Calculated properties

GGA-PBE predicts that K2WBr6 (potassium tungsten bromide) (Fm-3m) has a largest site-resolved magnetic moment of 1.28 μB, a magnetisation μ0M of 0.08 T, a spin polarization ratio at the Fermi energy (absolute value) of 100 % and a magnetic energy difference ΔE = E_other − EFM (lowest-energy other order) of 38 meV per magnetic atom.
Experimentally, GdAl2 (C15, Fd-3m) has a saturation moment per atom of 2.32 μB. r²SCAN gives the Gd-Al compound GdAl2 (P63/mmc) (remark: the magnetic order is undecided) a largest site-resolved magnetic moment of 7.33 μB, a magnetisation μ0M of 0.00 T, a spin polarization ratio at the Fermi energy (absolute value) of 0.0 % and a magnetic energy difference ΔE = E_other − EFM (lowest-energy other order) of -1 meV per magnetic atom.
r2SCAN+U predicts that BaSrMn2O6 (barium strontium manganese oxide) (Fm-3m) has a largest site-resolved magnetic moment of 2.51 μB, a magnetisation μ0M of 0.00 T and a magnetic energy difference ΔE = E_other − EFM (lowest-energy other order) of -20 meV per magnetic atom.
Experimentally, BiMnO3 (monoclinic perovskite, C2) has an ordered moment of 3.2 μB (for Mn, 20 K, neutron powder diffraction). Experimentally, BiMnO3 (phase not stated) has a saturation moment per atom of 0.72 μB (polycrystal, bulk). r2SCAN+U+rVV10 gives BiMnO3 (R3m) a largest site-resolved magnetic moment of 3.49 μB, a magnetisation μ0M of 0.74 T, a spin polarization ratio at the Fermi energy (absolute value) of 100 % and a magnetic energy difference ΔE = E_other − EFM (lowest-energy other order) of 39 meV per magnetic atom.
GGA-PBE predicts that ZrVF6 (zirconium vanadium fluoride) (Fm-3m) has a largest site-resolved magnetic moment of 2.15 μB, a magnetisation μ0M of 0.00 T and a magnetic energy difference ΔE = E_other − EFM (lowest-energy other order) of -12 meV per magnetic atom.
r²SCAN gives MgS (magnesium sulfide) (Pm-3m) a largest site-resolved magnetic moment of 0.15 μB, a magnetisation μ0M of 0.06 T, a spin polarization ratio at the Fermi energy (absolute value) of 49 % and a magnetic energy difference ΔE = E_other − EFM (lowest-energy other order) of 5 meV per magnetic atom.
r²SCAN gives LiMn2Ge (lithium manganese germanide) (Fm-3m) a largest site-resolved magnetic moment of 3.69 μB, a magnetisation μ0M of 0.00 T, a spin polarization ratio at the Fermi energy (absolute value) of 0.0 % and a magnetic energy difference ΔE = E_other − EFM (lowest-energy other order) of -113 meV per magnetic atom.
r²SCAN gives LaGdPt (Pnma) a largest site-resolved magnetic moment of 7.16 μB, a magnetisation μ0M of 0.00 T, a spin polarization ratio at the Fermi energy (absolute value) of 0.0 % and a magnetic energy difference ΔE = E_other − EFM (lowest-energy other order) of -33 meV per magnetic atom.